Calculated properties

Within r2SCAN, Al-substituting Cl at the [001] symmetric tilt Σ5 (210) grain boundary in CsCl-type RuAl (solute swapped for an Al atom 1.0 Å from the plane of the boundary, one per 1.19 nm² of boundary area) (remark: not checked against measurements) is found to have an energy change on moving the solute from a substitutional site in bulk RuAl to the segregation site of -1.14 eV.